Ca5InGa2 in Fmmm, neutral In-on-Ca antisite (14-fold site), 32-atom cell by r2SCAN+SOC -> average DOS within approximately ±0.4 eV of the Fermi level 0.658 states/eV per atom
Al1 Si5 Sr4 Zn2 in P6̄m2 by DFT (LDA) -> average DOS within approximately ±0.4 eV of the Fermi level 0.398 states/eV per atom
Y2Pd5Ag in I4/mmm, Mg substituting for Ag, 1 in 4 by N12 (remark: doubtful) -> average DOS within approximately ±0.4 eV of the Fermi level 0.160 states/eV per atom
As3 S1 Sc4 in Cmmm by DFT-r2SCAN -> average DOS within approximately ±0.4 eV of the Fermi level 0.253 states/eV per atom
Cu1 P1 Zr4 in P4/mcc, S-on-P substitution (S(P)), 1 in 4 by WC -> average DOS within approximately ±0.4 eV of the Fermi level 0.905 states/eV per atom
La1 Pd5 Pt1 Sc1 Si1 in Cm by N12 -> average DOS within approximately ±0.4 eV of the Fermi level 0.419 states/eV per atom
Sn1 Zr3 in Pmmn by BEEF-vdW -> average DOS within approximately ±0.4 eV of the Fermi level 0.960 states/eV per atom
Ir1 Mo1 Ti1 Zr1 in F4̄3m by HISS -> average DOS within approximately ±0.4 eV of the Fermi level 0.556 states/eV per atom
Ag1 Pt7 in Fm3̄m by revTPSS -> average DOS within approximately ±0.4 eV of the Fermi level 1.180 states/eV per atom
Ag3 Cu2 in R3̄m by SG4 -> average DOS within approximately ±0.4 eV of the Fermi level 0.285 states/eV per atom
Hf2Nb2In in I4/mmm, Al substituting for In, 1 in 5 by vdW-DF2 -> average DOS within approximately ±0.4 eV of the Fermi level 0.912 states/eV per atom
Fe6 In1 N2 Zn1 in Fm3̄m by DFT-PBEsol -> average DOS within approximately ±0.4 eV of the Fermi level 0.979 states/eV per atom, near-E_F spin polarization -18.02 %, highest spin moment of any atom 1.589 Bohr magnetons
Ag1 La2 Rh4 Sn3 in C222, Pb-on-Sn substitution (Pb(Sn)) (8-fold site), 1 in 9 by r2SCAN-L -> average DOS within approximately ±0.4 eV of the Fermi level 0.580 states/eV per atom
Ag2 Al1 Cu1 in P4mm by AM05 -> average DOS within approximately ±0.4 eV of the Fermi level 0.251 states/eV per atom
Al2 Au8 Mg1 in P1̄, neutral Mg self-interstitial (Mgᵢ), 33-atom cell by HSE12s -> average DOS within approximately ±0.4 eV of the Fermi level 0.196 states/eV per atom
Al2 Ga3 P3 Sb2 in R3m, Se-on-Sb substitution (Se(Sb)) (next to 4 Ga), 1 in 8 by DFT-PBEsol -> average DOS within approximately ±0.4 eV of the Fermi level 0.164 states/eV per atom
Al2 C3 Hf1 Ti4 in R3m, Sn-on-Al substitution (Sn(Al)) (next to 6 Al, 3 Hf and 3 Ti), 1 in 8 by DFT-r2SCAN -> average DOS within approximately ±0.4 eV of the Fermi level 0.307 states/eV per atom
Cd7 Se8 Y1 in P4/mmm, far pair by DFT-r2SCAN -> average DOS within approximately ±0.4 eV of the Fermi level 0.129 states/eV per atom
Fe5Ni in P-1 by DFT-r2SCAN -> average DOS within approximately ±0.4 eV of the Fermi level 0.584 states/eV per atom, near-E_F spin polarization -55.88 %, Voigt–Reuss–Hill shear modulus 74.34 GPa, E_VRH 196.6 GPa, highest spin moment of any atom 2.913 Bohr magnetons, ν (Hill average) 0.323
Zr2Cu2GeSiSb2 in P-4m2, neutral Cu-on-Si antisite, 32-atom cell by DFT-r2SCAN -> average DOS within approximately ±0.4 eV of the Fermi level 0.259 states/eV per atom
W8Ge2GaSi13 in Cm, middle pair by DFT-PBEsol (remark: doubtful: the cell isn't fully relaxed) -> average DOS within approximately ±0.4 eV of the Fermi level 0.202 states/eV per atom, pair interaction energy (negative = attractive) 0.256 eV
Pt9Cu2In in P4/mmm, neutral Pt vacancy (site 1 of 4), 24-atom cell by DFT-r2SCAN -> average DOS within approximately ±0.4 eV of the Fermi level 0.792 states/eV per atom
Al11 La1 Rh1 in P1̄, neutral La-on-Al antisite defect (La(Al)) (next to 12 Al, 1 La and 1 Rh), 26-atom cell by r2SCAN-L -> average DOS within approximately ±0.4 eV of the Fermi level 0.425 states/eV per atom
Pd5 Pt1 Yb2 in I4/mmm by DFT-r2SCAN -> average DOS within approximately ±0.4 eV of the Fermi level 4.425 states/eV per atom, Voigt–Reuss–Hill shear modulus 48.89 GPa, E_VRH 131.1 GPa, enthalpy of mixing ΔH_mix from the Pm3̄m end members YbPt₃ and YbPd₃ -6.672 meV atom⁻¹, ν (Hill average) 0.341, polycrystalline P-wave velocity 3.922 km s⁻¹
B2 PdAl in Pm-3m by SOGGA -> average DOS within approximately ±0.4 eV of the Fermi level 0.325 states/eV per atom
Ge2 Hf1 Ni2 in I4/mmm, neutral missing Ni atom (V(Ni)), 25-atom cell by DFT-HSE06 -> average DOS within approximately ±0.4 eV of the Fermi level 0.381 states/eV per atom
Hf2 Mo1 Pd1 in Fm3̄m by v2-sregTM -> average DOS within approximately ±0.4 eV of the Fermi level 0.502 states/eV per atom
Ag2 Al1 Cu4 in R3m by SG4 -> average DOS within approximately ±0.4 eV of the Fermi level 0.300 states/eV per atom
Al4 In2 N3 P3 in P1, Sn-on-In substitution (Sn(In)) (site 1 of 2), 1 in 4 by r2SCAN+SOC -> average DOS within approximately ±0.4 eV of the Fermi level 0.129 states/eV per atom
CsCl-type iron monosilicide, Os-on-Fe substitution (Os(Fe)), 3.12% Os by DFT-r2SCAN (remark: doubtful) -> average DOS within approximately ±0.4 eV of the Fermi level 0.393 states/eV per atom
V2W7 in P-3m1, Re substituting for W (next to 1 V and 7 W), 1 in 28 by HISS -> average DOS within approximately ±0.4 eV of the Fermi level 0.320 states/eV per atom
Ca1 La2 Zn3 in P4/mmm, Ag-on-Zn substitution (Ag(Zn)) (next to 4 Ca and 4 La), 1 in 12 by TASK -> average DOS within approximately ±0.4 eV of the Fermi level 0.666 states/eV per atom